Simulation summary

[RPBE + transition-state theory with r²SCAN vibrations] orthorhombic Rh2Si (Pnma), Rh-Si divacancy (remark: the same calculation in r2SCAN missed its lab check on diffusion in compounds; a lower path may exist): log10 of the defect's own diffusion coefficient in cm²/s at 300 °C (along c) = -12.4
[PBEsol + transition-state theory with r²SCAN vibrations] Si atom adsorbed on Si–Ti-terminated C49-TiSi2(001), bulk-terminated surface (remark: the same calculation in r2SCAN missed its lab check on pure metals' adatoms; this ideal face wouldn't be stable in equilibrium): log10 of the defect's own diffusion coefficient in cm²/s at 300 °C (across [100]) = -14.8
[PBEsol + transition-state theory with r²SCAN vibrations] the Al vacancy on Al-terminated D019 Al3Y(10-11), ideal cut, lowest-energy termination (remark: the same calculation in r2SCAN missed its lab check on pure metals' adatoms; this ideal face wouldn't be stable in equilibrium): log10 of the defect's own diffusion coefficient in cm²/s at 300 °C (across [010]) = -16.6, log10 of the surface mass-transport diffusivity δD in cm³/s at 100 °C (across [010], stoichiometric crystal) = -35.3, log10 of the surface mass-transport diffusivity δD in cm³/s at 300 °C (across [010], stoichiometric crystal) = -25.9, log10 of the surface mass-transport diffusivity δD in cm³/s at 400 °C (across [010], stoichiometric crystal) = -23.3
[PBEsol + transition-state theory with r²SCAN vibrations] tetragonal W5Si3 (I4/mcm), Si on W's site paired with one W vacancy (remark: the same calculation in r2SCAN missed its lab check on diffusion in compounds; a lower path may exist): log10 of the defect's own diffusion coefficient in cm²/s at 300 °C (in the basal plane) = -34.4
[r²SCAN + transition-state theory with r²SCAN vibrations] Pt2Si (I4/mmm), Pt vacancy (remark: this method missed its lab check on diffusion in compounds): log10 of the defect's own diffusion coefficient in cm²/s at 300 °C (along c) = -17.1
[PBEsol + transition-state theory with r²SCAN vibrations] single silicon adatom on the silicon-terminated (111) face of CsCl-structured OsSi, bulk-truncated surface, most stable termination (remark: the same calculation in r2SCAN missed its lab check on pure metals' adatoms; this ideal face wouldn't be stable in equilibrium): log10 of the defect's own diffusion coefficient in cm²/s at 300 °C = -8.6, log10 of the surface mass-transport diffusivity δD in cm³/s at 100 °C (stoichiometric crystal) = -23.4, log10 of the surface mass-transport diffusivity δD in cm³/s at 300 °C (stoichiometric crystal) = -19.0, log10 of the surface mass-transport diffusivity δD in cm³/s at 400 °C (stoichiometric crystal) = -17.7
[PBEsol + transition-state theory with r²SCAN vibrations] orthorhombic YSi (Cmcm), Y on Si's site paired with one Si vacancy (remark: the same calculation in r2SCAN missed its lab check on diffusion in compounds): log10 of the defect's own diffusion coefficient in cm²/s at 300 °C (along c) = -21.8
[RPBE + transition-state theory with r²SCAN vibrations] orthorhombic HfAl (Cmcm), hafnium-site vacancy (V_Hf) (remark: the same calculation in r2SCAN missed its lab check on diffusion in compounds; a lower path may exist): log10 of the defect's own diffusion coefficient in cm²/s at 300 °C (along b) = -18.9
[PBEsol + transition-state theory with r²SCAN vibrations] Al adatom on the Al/Lu-terminated (111) surface of Cu3Au-type Al3Lu, bulk-terminated surface (remark: the same calculation in r2SCAN missed its lab check on pure metals' adatoms; this ideal face wouldn't be stable in equilibrium): log10 of the defect's own diffusion coefficient in cm²/s at 300 °C = -7.4
[r²SCAN + transition-state theory with an assumed prefactor] Sc adatom on Al/Sc-terminated C15 Al2Sc(110), bulk-truncated surface, most stable termination (remark: this method missed its lab check on pure metals' adatoms; its lowest form is Sc on Al's site plus Al adatom; no saddle was resolved above the path's highest minimum; the saddle point is unconfirmed; uses lower magnetic states in which it wasn't relaxed; this ideal face wouldn't be stable in equilibrium): log10 of the defect's own diffusion coefficient in cm²/s at 300 °C (along [-110]) = -17.5, log10 of the surface mass-transport diffusivity δD in cm³/s at 100 °C (along [-110], stoichiometric crystal) = -41.3, log10 of the surface mass-transport diffusivity δD in cm³/s at 300 °C (along [-110], stoichiometric crystal) = -30.0, log10 of the surface mass-transport diffusivity δD in cm³/s at 400 °C (along [-110], stoichiometric crystal) = -26.9
[r²SCAN + transition-state theory with r²SCAN vibrations] tetragonal Ta2Si (I4/mcm), silicon interstitial (Si_i) (remark: this method missed its lab check on diffusion in compounds): log10 of the defect's own diffusion coefficient in cm²/s at 300 °C (along c) = -11.1
[PBEsol + transition-state theory with r²SCAN vibrations] tetragonal LaSi2 (I41/amd), silicon-site vacancy (V_Si) (remark: the same calculation in r2SCAN missed its lab check on diffusion in compounds): log10 of the defect's own diffusion coefficient in cm²/s at 300 °C (in the basal plane) = -4.8